First-principles data

Task: estimate the DFT-r2SCAN result for MnFe2Si [Fm-3m].
Answer: density of states N(E) averaged over approximately E_F ± 0.4 eV 0.722 states/eV per atom, spin polarisation near the Fermi level 93.95 % and largest local magnetic moment (spin contribution) 2.831 μB

Q: What does HSE12 give for Sn4GeSi3 [R3m]?
A: The density of states N(E) averaged over approximately E_F ± 0.4 eV is 0.103 states/eV per atom.